HSE06 gives GaSiSe₃ (space group #148) a calculated minimum direct band gap of 2.01 eV and a calculated fundamental gap including spin–orbit effects of 1.58 eV.

r2SCAN predicts that the (010) surface of CuMg₁₄AlO₁₆ (space group #47) (remark: may be polar) has a surface formation energy of 1.05 J/m2.

RPBE predicts that Zr₂Si (space group #140) has a ΔE_H (RPBE) of -0.94 eV.

HSE06 with spin-orbit coupling where it matters, averaged at 300 K, over all directions predicts that β-BeO has a HSE06 mean hole effective mass mh* of 1.53 m₀.

HSE06 gives Ba₃ZnTiWO₉ (space group #186) a high-frequency dielectric constant of 4.11, a minimum optical phonon frequency at q = 0 of 43 cm^-1 and a frequency of the highest optical mode at the Γ point (LO–TO splitting included) of 851 cm^-1.

r2SCAN predicts that the (001) surface of Sc8C2N3 (space group C2/m) has a surface formation energy of 1.79 J/m2.

HSE06, as a correction to r²SCAN+rVV10 gives the (110) surface of chalcopyrite CuGaTe2 (space group I-42d) (against: water) an ionization energy (HSE06) of 5.14 eV and an electron affinity χ calculated with HSE06 of 3.75 eV.

PBEsol gives HfZnAl (space group #74) an incompressibility of 126 GPa.

r2SCAN gives the (11-22) surface of LaAu2 (space group P6/mmm) a surface formation energy of 0.87 J/m2.

r2SCAN gives the (113) surface of TaW₂ (space group #69) a surface formation energy of 3.26 J/m2.

r²SCAN+rVV10 gives the (102) surface of chalcopyrite ZnSnAs₂ a surface formation energy of 0.83 J/m2.

DD-r²SCANH with spin-orbit coupling predicts that ordered AgIn₀.₅Ga₀.₅O₂ (space group #164) has a calculated energy gap of 2.26 eV.